Computed values

Within DFT-r2SCAN, BeCdSe2 (P-4m2) is found to have a static dielectric constant of 9.5.

CsRb3TeSe (I212121, no. 24) was studied in DFT-PBEsol, where its static dielectric constant equals 6.4.

Cs2HgClBr3 (Immm) (+1% biaxial strain in the (100) plane, other dimensions held) was studied in DFT-r2SCAN, where its static dielectric constant equals 10.7.

Within DFT-PBEsol, CdHfN2 (R-3m) (remark: doubtful: two programs disagree under PBEsol) is found to have a static dielectric constant of 65.8.

AgGaGeSe4 (I-4) was studied in DFT-PBEsol (remark: doubtful), where its static dielectric constant equals 12.4.

Within DFT-PBEsol, BNbO4 (F-43m, no. 216) (+2% biaxial strain parallel to (001)) is found to have a static dielectric constant of 5.6.

MgZn3S2SeTe (Pm) was studied in DFT-PBEsol (remark: doubtful), where its static dielectric constant equals 9.7.

Rb2CuAuO4 (Amm2, no. 38) was studied in DFT-PBEsol (remark: doubtful), where its static dielectric constant equals 6.6.

TlInBr3 (R3, no. 146) was studied in DFT-PBEsol, where its static dielectric constant equals 15.0.

BaYCuSe3 (Cmcm, no. 63) (-3% biaxial strain parallel to (001)) was studied in DFT-r2SCAN, where its static dielectric constant equals 14.1.

BaSrHf2O6 (R3, no. 146) was studied in DFT-PBEsol, where its static dielectric constant equals 13.9.

InAl4P5 (Cm, no. 8) was studied in DFT-r2SCAN, where its static dielectric constant equals 10.1.

Y3AlN4 (R3m) was studied in DFT-PBEsol, where its static dielectric constant equals 13.4.

KScTe2 (R-3m, no. 166) was studied in DFT-PBEsol (remark: doubtful), where its static dielectric constant equals 16.4.

Within DFT-r2SCAN, Ga2O3 (R-3, no. 148) (pressurized to 3 GPa) is found to have a static dielectric constant of 13.7. In the lab, Ga2O3 (C2/m) at ambient pressure shows a static permittivity of 10 (approximate).

Within DFT-PBEsol, BeZn3Se2Te2 (Pmm2) (at 1.5 GPa) is found to have a static dielectric constant of 10.3.

CaCu2SiS4 (I-42m, no. 121) (+0.8% uniaxial deformation along [100]) was studied in DFT-r2SCAN, where its static dielectric constant equals 10.0.

Within DFT-PBEsol, Cd3S2Te (Cmc21, no. 36) (remark: doubtful) is found to have a static dielectric constant of 10.7.

Mg2Cd2SSe3 (P3m1, no. 156) (-1% biaxial strain parallel to (11-20)) was studied in DFT-PBEsol (remark: doubtful), where its static dielectric constant equals 8.6.

BeCd4SSe4 (Imm2, no. 44) was studied in DFT-r2SCAN (remark: doubtful), where its static dielectric constant equals 11.0.

Within r2SCAN+D3(BJ), Li2AgBiBr6 (R3) is found to have a static dielectric constant of 13.3.

Within DFT-r2SCAN, Rb3LaBr6 (R-3, no. 148) is found to have a static dielectric constant of 5.6.

CaMg2H6 (P4/mmm, no. 123) ((110) in-plane biaxial strain of +2.4%, no out-of-plane cell relaxation) was studied in DFT-r2SCAN, where its static dielectric constant equals 15.1.

PtSiS (Pca21, no. 29) (pressurized to 15 GPa) was studied in DFT-r2SCAN, where its static dielectric constant equals 16.4.